DFT results

strontium calcium selenide SrCa4Se5 (I4/mmm) | vdW-DF-cx | volume: 26.4 Å³ per atom
Na2V4O9 (P4/n) | r²SCAN+U+rVV10 | volume: 12.9 Å³ per atom